First-principles data

Calculations on monoclinic W₂MoSi₆ [C2/m, No. 12] with PBEsol (remark: doubtful) yield an electronic DOS in a window of about ±0.2 eV centered on the Fermi energy of 0.088 states/eV per atom.

Calculations on the (100) surface of orthorhombic MgZr₂TiBi₂ [Immm, No. 71] (4.2 Å thick film) with PBEsol yield an electronic DOS in a window of about ±0.2 eV centered on the Fermi energy of 1.192 states/eV per atom.